DFT results

r2SCAN predicts that a missing oxygen atom near the interface of o-HfO<sub>2</sub>(100) on a-Al<sub>2</sub>O<sub>3</sub> (a-Al<sub>2</sub>O<sub>3</sub> side, 3.9 Å from interface 2, site with 3 Al nearest neighbors) (remark: one site in one model; shallow levels aren't counted; a nearby site is lower; a lower state of another sort isn't counted; includes a wider rearrangement of the stack; a lower structure may be missing) has a favored charge state at E<sub>F</sub> = E<sub>V</sub> of orthorhombic HfO<sub>2</sub> of 2 e and a lowest-energy charge state with the Fermi level at the conduction-band minimum of orthorhombic HfO<sub>2</sub> of 0.00 e.